Calculated properties

α-cristobalite SiO$_{2}$(101) with 4.9 Q³ silanols/nm², surface O atom (bonded to H and Si, and to Hf of the adsorbate; level with the adsorbate-free surface's top heavy atom) beside the adsorbed product of the step Hf-O-H* + Hf(NMe2)4 → Hf-O-Hf(NMe2)3* + HNMe2 (earlier: HfCl4 binds at O-H and loses Cl as HCl, then H2O replaces the grafted group's Cl with OH, releasing HCl (three times)), adsorbate coverage of 0.61 per nm²
functional: r²SCAN+rVV10
remark: the product may have lower forms
oxygen–hydrogen bond length: 0.97 Å
oxygen–silicon bond length: 1.66 Å
interatomic distance of the O-Hf bond (substrate to adsorbate): 2.29 Å

hydroxylated α-Al$_{2}$O$_{3}$(0001) surface with 15.3 bridging OH groups per nm², surface O atom (bonded to H and 2 Al, and to Hf of the adsorbate; donating 2 H bonds to O; 0.1 Å above the adsorbate-free surface's top heavy atom; one of 2 alike) beside the adsorbed product of the step O-H* + Hf(NEt2)4 → O-Hf(NEt2)3* + HNEt2, adsorbate coverage of 0.73 per nm²
functional: r²SCAN+rVV10
remark: the product may have lower forms
oxygen–hydrogen bond length: 0.98 Å
minimum bond distance r$_{min}$(O–Al): 1.84 Å
maximum O–Al bond length: 2.07 Å
interatomic distance of the O-Hf bond (substrate to adsorbate): 2.36 Å
d$_{min}$(H···O) as H-bond donor: 1.99 Å